Computed values

PBEsol on HSE06 geometries gives a Co interstitial in zincblende Si<sub>0.5</sub>Ge<sub>0.5</sub> (chemically ordered alloy, defect charge 0, total spin 3/2, approximate point group T<sub>d</sub>) (remark: not a gapped ground state in this method) a net spin on all the Co atoms of 1.51 electrons, a net spin on all the Ge atoms of 0.47 electrons and a net spin on all the Si atoms of 1.02 electrons.